Simulation summary

SrNiO₃ (strontium nickelate) in P6₃mc, no. 186 was studied in r2SCAN+U, where its E above hull equals 16 meV atom⁻¹ and its mass density equals 5.39 g/cm^3.
Within r2SCAN+U, Co₃Fe₄(PO₄)₆ in P-1, no. 2 is found to have an E above hull of 0.0 meV atom⁻¹ and a mass density of 3.93 g/cm^3.
HgZn3O4 in Pmn21 was studied in r2SCAN, where its E above hull equals 54 meV atom⁻¹, its E_coh equals 3.30 eV per atom, its mass density equals 7.33 g/cm^3 and its ΔE_f with SOC equals -1.273 eV per atom.
Within r2SCAN+rVV10, SrBi4S7 in Cm is found to have an E above hull of 36 meV atom⁻¹, an E_coh of 3.57 eV per atom, a mass density of 6.02 g/cm^3 and a ΔE_f with SOC of -0.656 eV per atom.
Within r2SCAN+rVV10, SnSe₅ in C2/m, no. 12 is found to have an E above hull of 102 meV atom⁻¹, an E_coh of 2.95 eV per atom, a mass density of 5.61 g/cm^3 and a ΔE_f with SOC of -0.117 eV per atom.
CaGa₂S₄ (calcium gallium sulfide) in Cccm, no. 66 was studied in r2SCAN, where its E above hull equals 18 meV atom⁻¹, its E_coh equals 4.10 eV per atom and its mass density equals 3.29 g/cm^3.
Within r2SCAN+rVV10, CrGeSe₃ in R-3, no. 148 is found to have an E above hull of 0.0 meV atom⁻¹, an E_coh of 3.76 eV per atom and a mass density of 5.34 g/cm^3.
Within r2SCAN+U, V₂O₃F in Imma, no. 74 is found to have an E above hull of 0.0 meV atom⁻¹ and a mass density of 4.45 g/cm^3. Experiment gives V2O3F (rutile, P42/mnm) a density of 4.57 g/cm³ (X-ray density, X-ray cell).